First-principles data

[HSE06] m-HfO2, C substituting for O next to Ca substituting for Hf, charge -1, spin 1/2, on the O site with 3 Hf at a mean 2.08 Å, about C1 symmetry, nucleus: O with 4 Hf at 2.11 to 2.23 Å, 2.69 Å from the atom with the most spin: net p spin on the atom (in its PAW sphere) = 0.008 electrons
[HSE06] theta-Al2O3, Mg substituting for Al next to N substituting for O, charge +1, spin 1/2, on the O site with 3 Al at a mean 1.83 Å and the Al site with 6 O at a mean 1.93 Å, about C1 symmetry, nucleus: O with 3 Al at 1.76 to 1.88 Å, 2.56 Å from the atom with the most spin: net p spin on the atom (in its PAW sphere) = 0.021 electrons